First-principles data

[HSE06 hybrid DFT] CdAgNaSiTe4 (I-4): volume = 33 Å³ per atom
[PET-OMAD-S (machine-learned potential)] AlZn3Sc2 (Cm): shear modulus (Hill average) = 44.17 GPa, Young's modulus (Hill average) = 111.8 GPa, Poisson's ratio (Hill average) = 0.266, longitudinal speed of sound in a polycrystal = 5.227 km/s, transverse speed of sound in a polycrystal = 2.951 km/s, elastic Debye temperature = 379.5 K
[HSE12] Co (Pm-3n) (remark: doubtful: the run may have ended in a false, metastable or unconverged electronic or spin state; without LO-TO splitting): highest zone-center phonon frequency = 475 cm⁻¹
[HSE06 hybrid DFT] Rb5AgO2Te (P4/mmm): volume = 35 Å³ per atom
[r2SCAN meta-GGA] Mo2RuIr5Al4 (I4/mmm), -1.6% uniaxial strain along [100]: theoretical band gap = 0.0 eV
[SOGGA] InAu3Sc4 (R-3m), +2% (10-10) biaxial strain: density of states within about 0.2 eV of the Fermi level = 0.823 states/eV per atom, energy relative to the unstrained cell = 7.589 meV/atom, mean in-plane stress, positive in tension = 3.032 GPa
[PET-OMat-S (machine-learned potential)] Al2Ga3As5 (Imm2): volume = 24 Å³ per atom
[HSE06 hybrid DFT] Pt4NbW3 (I4/mmm): lowest optical phonon at the zone centre (negative if imaginary) = 69.66 cm⁻¹
[r2SCAN meta-GGA] Lu4N2S2Se (C2/m): formation energy = -2.1 eV per atom
[DFT-LDA] Ga2ZnLa3 (P4/mmm): formation energy = -0.5 eV per atom
[r²SCAN+D3(BJ)-ATM] GaInS3 (Cmc21), -1% [100] uniaxial strain: energy relative to the unstrained cell = 0.731 meV/atom, uniaxial stress, positive in tension = -1.054 GPa
[DFT (PBEsol)] Cs2AcLaSe4 (P2/m): bulk modulus = 33 GPa